DFT results

r2SCAN gives GaZr (space group I4_1/amd, No. 141) a net moment of 0.00 μB per atom.